breaking of the Ti-O bond in a cluster model of TiO$_{2}$, Ti(OH)F$_{2}$-OTi(OH)$_{3}$, on reaction with HF$_{2}$⁻ in the aqueous phase, pathway with the entering group first bound to the metal, at 1 M etchant with 3 more explicit waters by ωB97M-V/SMD//B3LYP-D4 (remark: this method missed its lab check; includes the metal's uptake of water; the metal may hold too few waters; forms with a further bridge, which can be much lower, were left out) → electronic energy of the third intermediate, bond-intact adduct with a new group other than water on the metal, measured from the separated reactants -155.5 kJ mol⁻¹, electronic energy of TS4 (Ti–O bond cleavage) relative to the separated reactants -116.3 kJ mol⁻¹, electronic energy change from the isolated reactants to the product complex -137.7 kJ mol⁻¹